Calculated properties

Within r2SCAN, ZrPtGa₂ intermetallic (space group Cmcm, no. 63) is found to have an intraband plasma frequency of 4.01 eV, a square root of the mean-square Fermi velocity of 5.66 ×10⁵ m/s, a ρλ of 19.6 ×10⁻¹⁶ Ω m², a smallest principal plasma frequency of 3.49 eV, a ħω_p (max) of 4.38 eV and a resistivity × MFP along the best axis of 16.6 ×10⁻¹⁶ Ω m².
Within r2SCAN+rVV10, ZnAl₂Te₂Se₂ (space group C2, no. 5) is found to have an energy above the convex hull of 21 meV atom⁻¹, an energy of cohesion of 3.54 eV/atom, a calculated density of 4.65 g cm⁻³ and a SOC-corrected formation energy of -0.737 eV/atom.
Within r2SCAN shifted to the HSE06 gap, thallium scandium indium oxide (Tl₂ScInO₆) (space group R3, no. 146) is found to have a no(589 nm) of 2.48 and an index of refraction along c at a wavelength of 589 nm of 2.34.
Within r2SCAN+U, BiCo(PO₄)₂ (space group P3̄m1, no. 164) is found to have an energy above the convex hull of 103 meV atom⁻¹, a calculated density of 5.12 g cm⁻³ and a SOC-corrected formation energy of -1.920 eV/atom.
Within r2SCAN+U, magnesium cobalt manganese oxide (MgCoMn₃O₈) (space group C2/m, no. 12) is found to have an energy above the convex hull of 126 meV atom⁻¹ and a calculated density of 4.45 g cm⁻³.
Co2NbSn (space group Fm-3m) was studied in r2SCAN, where its C11 equals 267 GPa, its C12 equals 148 GPa and its C44 equals 109 GPa.
Within r2SCAN+rVV10 shifted to the HSE06 gap, cesium rubidium platinum telluride (CsRbPtTe₂) (space group Imm2, no. 44) is found to have a refractive index at 589 nm for light polarized along a of 3.41, a refractive index nb at 589 nm of 2.83 and an index of refraction along c at a wavelength of 589 nm of 2.24.
Sr₂Zn₇ intermetallic (space group R3̄m, no. 166) was studied in r2SCAN, where its Sr 4d partial density of states at the Fermi level per eV per Sr atom equals 0.73 and its Zn 3d partial density of states at the Fermi level per eV per Zn atom equals 0.007.
C6H10Br2Cl2CuN8 (space group P21/c) was studied in HSE06, where its calculated minimum direct energy gap equals 2.84 eV.
Lu₂Cu(SO₄)₂(TeO₃)₂ (space group P1̄, no. 2) was studied in r2SCAN, where its net spin moment equals 0.00 μB/atom.
Within r2SCAN, BaPd₃In₅ intermetallic (space group Cmcm, no. 63) is found to have a 5p-projected electron count per Ba site in the occupied bands of 6.0, a barium 5p band centre (filled states only, Fermi level at zero) of -14.04 eV, a 4d-projected electron count per Pd site in the occupied bands of 9.4, a palladium 4d band centre (filled states only, Fermi level at zero) of -3.11 eV, a 5s-projected electron count per In site in the occupied bands of 1.1 and an indium 5s band centre (filled states only, Fermi level at zero) of -5.73 eV.
Th3PaSe4 (space group I4/mmm) was studied in r2SCAN+rVV10, where its L* value equals 80, its CIE 1976 a* coordinate equals 3, its yellowness (b*) equals 32 and its CIELAB chroma C* equals 32.
Within r2SCAN, Cs3CaSn2F9 (space group P-3m1) is found to have an electron DOS mass mde of 2.3 m_0, a conduction-band effective DOS at room temperature of 8.6e+19 cm^-3, a gap to the next-higher conduction band of 0.00 eV, a mh* of 1.0 m_0, a valence band DOS mass of 0.98 m_0 and a Nv at room temperature of 2.4e+19 cm^-3.
Within r2SCAN+U, bismuth zinc chromium oxide (Bi₂ZnCrO₆) (space group P1, no. 1) is found to have a ⟨μ_spin(Cr)⟩ including induced moments of 2 Bohr magnetons.
Ba3Cu2Zn (space group P4/mmm) was studied in r2SCAN, where its E_f equals 0.03 eV/atom.
potassium magnesium tin chloride (K₃Mg₂SnCl₉) (space group P3̄m1, no. 164) was studied in HSE06, where its calculated minimum direct energy gap equals 4.51 eV, its calculated band gap in the presence of spin-orbit coupling equals 4.11 eV and its calculated SOC-corrected minimum direct gap equals 4.45 eV.
double perovskite La2CuIrO6 (space group P-1) was studied in r2SCAN+U, where its density of states at the Fermi level equals 0.062 per eV per atom.
Within r2SCAN, Cu₂AgZn₃ intermetallic (space group P4/mmm, no. 123) is found to have an unscreened Drude plasma energy of 9.16 eV, a smallest eigenvalue of the unscreened plasma frequency tensor of 8.72 eV, a lowest volume plasmon energy Ep of 12.21 eV, a negative of the ratio of the real to the imaginary part of the permittivity at 633 nm of 7.8, a solar absorptivity of the opaque material of 18 % and a visible light transmittance of a 10 nm film of 57 %.
Within r2SCAN+U, thallium calcium nickel fluoride (Tl₂CaNiF₆) (space group Fm3̄m, no. 225) is found to have an effective mass of electrons of 0.49 m_0.
scandium rhodium germanide (ScRhGe) (space group Pnma, no. 62) was studied in r2SCAN, where its principal EFG component Vzz at the Sc site equals -1.70 ×10²¹ V/m², its ηQ(Sc) equals 0.55, its Sc quadrupolar coupling constant CQ (absolute value) equals 9.05 MHz, its highest NQR transition frequency for Sc equals 1.88 MHz, its principal EFG component Vzz at the Rh site equals 4.68 ×10²¹ V/m² and its ηQ(Rh) equals 0.77.
Hf₄PdPt intermetallic (space group P4/mmm, no. 123) was studied in r2SCAN (remark: metallic, and in good metals electrons carry most of the heat), where its electronic contribution to the thermal conductivity at room temperature (Wiedemann–Franz law) equals 44 W/m·K, its B/G ratio equals 2.43, its longitudinal sound velocity vL equals 4.01 km/s, its sound velocity vT (shear mode) equals 2.07 km/s, its Debye velocity equals 2.32 km/s, its Debye temp. equals 257 K and its glass limit of κ_lat equals 0.63 W/m·K.
Ca₂Rh₂Sn intermetallic (space group P4/mbm, no. 127) was studied in r2SCAN, where its ⟨V_Bader⟩(Ca) equals 13.9 Å3, its ⟨V_Bader⟩(Rh) equals 25.8 Å3 and its ⟨V_Bader⟩(Sn) equals 28.1 Å3.
BaIr4Sn6 (space group I-42m) was studied in r2SCAN, where its ρ × λ (worst axis) equals 99.5 ×10⁻¹⁶ Ω m².
NiPd₃Zn₁₂ intermetallic (space group P4/mmm, no. 123) was studied in r2SCAN, where its dNN(Ni–Zn) equals 2.59 Å, its dNN(Zn–Zn) equals 2.59 Å and its dNN(Pd–Zn) equals 2.68 Å.
Ca₆N₃HCl₂ (space group P3̄m1, no. 164) was studied in r2SCAN, where its electron DOS mass mde equals 2.1 m_0, its conduction-band effective DOS at room temperature equals 7.5e+19 cm^-3, its gap to the next-higher conduction band equals 0.11 eV, its mh* equals 6.6 m_0, its valence band DOS mass equals 25 m_0 and its Nv at room temperature equals 3.1e+21 cm^-3.
ScNi₃Cu₂ intermetallic (space group P6/mmm, no. 191) was studied in r2SCAN, where its interband imaginary permittivity ε″ at 0.5 eV equals 78, its interband imaginary permittivity ε″ at 0.75 eV equals 76, its interband imaginary permittivity ε″ at 1 eV equals 49, its interband imaginary permittivity ε″ at 1.25 eV equals 35, its interband imaginary permittivity ε″ at 1.5 eV equals 28 and its interband imaginary permittivity ε″ at 2 eV equals 16.
Ni₁₃Rh₂ intermetallic (space group P1̄, no. 2) was studied in r2SCAN, where its principal EFG component Vzz at the Rh site equals 0.90 ×10²¹ V/m² and its ηQ(Rh) equals 0.79.
Within r2SCAN+rVV10 shifted to the HSE06 gap, rubidium potassium gold sulfide (Rb₃KAu₆S₅) (space group P31m, no. 157) is found to have an optical absorption edge at 1 μm⁻¹ (direct transitions only) of 3.21 eV, a calculated energy difference ΔE (absorption onset minus band gap) of 0.28 eV, an optical absorption edge at 10 μm⁻¹ (direct transitions only) of 3.83 eV, a coefficient of direct absorption for 589 nm light of 0.00 per μm and an ideal solar cell efficiency for a 0.5 μm thick absorber with direct absorption only of 2.9 %.
Sr₅AuZn₄ intermetallic (space group P4/mmm, no. 123) was studied in r2SCAN, where its absorption cross section per unit volume of a small sphere in water from 400 to 700 nm equals 42 μm²/μm³ and its absorption cross section per unit volume of a small sphere in water from 700 to 1350 nm equals 6.9 μm²/μm³.
Within r2SCAN, YGa₂Sn intermetallic (space group P4/mmm, no. 123) is found to have a reflectivity for light of wavelength 450 nm of 70 %, a reflectivity for light of wavelength 550 nm of 72 %, a reflectivity for light of wavelength 633 nm of 70 % and a reflectivity for light of wavelength 650 nm of 70 %.
calcium zirconium nitride (CaZr₂N₃) (space group Immm, no. 71) was studied in r2SCAN, where its ρ × λ (worst axis) equals 30.7 ×10⁻¹⁶ Ω m².
Within r2SCAN, Sn-119 Moessbauer spectrometry of Cu₂Au₂Sn intermetallic (space group P4/mbm, no. 127) is found to have a Sn Mössbauer isomer shift with respect to CaSnO₃ or SnO₂ of 2.30 mm/s, a Mössbauer quadrupole splitting of tin of 0.08 mm/s, a principal EFG component Vzz at the Sn site of -1.02 ×10²¹ V/m² and a ηQ(Sn) of 0.00.